First-principles data

Q: What does PBE+U give for GdMn<sub>4</sub>Si<sub>2</sub> [Pnnm]?
A: The volume is 14.0 Å³/atom.

Q: What does MACE-MPA-0 (machine-learned potential) give for Ge<sub>3</sub>SSe<sub>2</sub> [P-3m1]?
A: The elastic constant C44 is 53.02 GPa, the Poisson's ratio (Hill average) is 0.281, the longitudinal speed of sound in a polycrystal is 4.568 km/s, the transverse speed of sound in a polycrystal is 2.520 km/s and the elastic Debye temperature is 299.1 K.

Q: What does GFN1-xTB (tight binding) give for In<sub>2</sub>PAs [R3m] (-3% biaxial strain in the (0001) plane)?
A: The volume is 26.3 Å³/atom.

Task: estimate the PBE+D3(BJ) result for WReS<sub>4</sub> [P-3m1] (at 6 GPa).
Answer: density of states within about 0.4 eV of the Fermi level 0.410 states/eV per atom